Simulation summary

Formula, Space group, System, Method, Remark, Result
PdFeTe2, "P-3m1, #164", -, r2SCAN+rVV10, -, magnetic moment 0.74 μB per atom
Ti4Nb4Mo7Pb, "Immm, #71", two dopants in close proximity, DFT (PBEsol), -, density of states within about 0.4 eV of the Fermi level 0.958 states/eV per atom
NiHfAs2, "Pnma, #62", -, r2SCAN meta-GGA, -, volume 16.6 Å³ per atom
Zn2SnGeAs4, "I-4, #82", -, PET-MAD-S 1.6 (machine-learned potential), -, shear modulus (Hill average) 35.82 GPa; Young's modulus (Hill average) 89.91 GPa; highest zone-centre vibration of the computed cell 250.7 cm⁻¹; energy of mixing from ZnSnAs2 and ZnGeAs2 in the I-42d structure 6.270 meV/atom; Poisson's ratio (Hill average) 0.255; longitudinal speed of sound in a polycrystal 4.494 km/s
AgInS2, Pna21, "(100) surface, 3.5 Å film", r2SCAN meta-GGA, -, electron affinity 3.56 eV
GeS2, P42/nmc, "C substituting for S, 1 in 16", r2SCAN+D3(BJ), -, net spin moment of the cell 1.999 μB
Mn2Ni3Ge, "R-3m, #166", "germanium-site gallium, 1 in every 4 substituted", PBEsol+DMFT, -, largest lasting moment of a d shell in the paramagnet 3.741 μB; largest instantaneous moment of a d shell 3.859 μB
Ba3SrBi2S, "Immm, #71", -, DD-r2SCANH, -, theoretical band gap 1.32 eV
Ba2PdSn3, Fmmm, "neutral Pd vacancy, 24-atom cell, from the pure elements", DFT (PBEsol), -, formation energy 1.25 eV
NaCaCrH6, "F-43m, #216", "chromium-site manganese, 1 in every 4 substituted", optB86b-vdW, -, net spin moment of the cell 11 μB; largest spin moment on one atom 2.745 μB
CsRb3Au4, "R-3m, #166", "(11-20)-oriented surface, 11.5 Å slab", HISS, -, theoretical smallest direct gap 1.238 eV
MAX-phase V2GaC, -, "vanadium-site niobium, 1 in every 16 substituted", r2SCAN+rVV10, -, density of states within about 0.4 eV of the Fermi level 0.548 states/eV per atom
M-type lutetium tantalate, "C2/c, #15", "lutetium-site manganese, 1 in every 4 substituted", DFT (PBEsol), -, substitution energy 6.63 eV
Rh3Pt, I4/mmm, "(100) surface, 7.6 Å film", r2SCAN+D3(BJ)-ATM, -, surface energy 2.79 J/m²
Nb5Mo, Cmmm, -, PBEsol+DMFT, -, largest lasting moment of a d shell in the paramagnet 0.132 μB; largest instantaneous moment of a d shell 1.748 μB; mass enhancement of the quasiparticles 1.105
ScNiAlO4, "Imma, #74", "neutral scandium vacancy, 28-atom simulation cell", N12, not the ground state, net spin moment of the cell 5 μB; largest spin moment on one atom 0.929 μB
Pd3Pb2Te2, Pmmn, "neutral Pd vacancy (10-fold site), 28-atom cell", r2SCAN+rVV10, -, density of states within about 0.4 eV of the Fermi level 0.310 states/eV per atom
AlB2-type yttrium disilicide, -, "silicon-site lithium, x_Li = 12.5%", DFT-LDA, -, density of states within about 0.4 eV of the Fermi level 0.355 states/eV per atom
Y3ScSb3Te, "Amm2, #38", -, SG4, doubtful: it includes the strain energy of another functional's geometry, formation energy -1.19 eV per atom
rubidium hexafluorogermanate, "P63mc, #186", "neutral germanium vacancy, 36-atom simulation cell", r2SCAN meta-GGA, "doubtful: the cell, or its vacuum, may be too small for this result", mean outward shift of the defect site's first shell of neighbours 0.646 Å; largest shift of a host atom 1.717 Å
HfPo, "P63/mmc, #194", "(11-20)-oriented surface, 9.3 Å slab", r2SCAN meta-GGA, -, work function 3.65 eV
Hf5Mn4Ga, P4/mmm, -, DFT (PBEsol), -, bulk modulus 160 GPa
Nb2Cr3Co, "R-3m, #166", "cobalt-site copper, 1 in every 4 substituted", HSE06 hybrid DFT, "doubtful: a missing or small moment may come from starting with too little spin, or none", substitution energy -0.24 eV
V3W2Mo3, "Immm, #71", "(100)-oriented surface, 6.1 Å slab", r2SCAN meta-GGA, -, density of states within about 0.2 eV of the Fermi level 0.917 states/eV per atom
anatase titania, "I41/amd, #141", "neutral titanium vacancy, 30-atom host supercell, O-rich regime", WC, doubtful: it includes the strain energy of another functional's geometry, formation energy 5.63 eV
Ag4Al3, "R-3m, #166", "(11-20)-oriented surface, 7.2 Å slab", r2SCAN meta-GGA, -, work function 4.12 eV
GaAl4Se7, Pmn21, "neutral Al vacancy (site 1 of 2), 24-atom cell", r2SCAN+SOC, "doubtful: the average over energy may be far from the value at the Fermi level itself, and can even change the other way", density of states within about 0.4 eV of the Fermi level 0.206 states/eV per atom
TiNi2Si2, I4/mmm, "neutral Ti-on-Si antisite, 25-atom cell", DFT-LDA, -, density of states within about 0.4 eV of the Fermi level 0.703 states/eV per atom
TiWB2, "Amm2, #38", "neutral tungsten-on-titanium antisite, 28-atom simulation cell", optB86b-vdW, -, density of states within about 0.4 eV of the Fermi level 0.280 states/eV per atom
Sc4RhAg3, P4/mmm, -, PET-MAD-S 1.6 (machine-learned potential), -, volume 19.1 Å³ per atom
Ir5Rh4, Immm, "(001) surface, 11.4 Å film", r2SCAN+SOC, -, density of states within about 0.2 eV of the Fermi level 1.132 states/eV per atom
LiC2HO2, P-1, "(010) surface, 14.1 Å film", DFT (PBEsol), -, surface energy 0.29 J/m²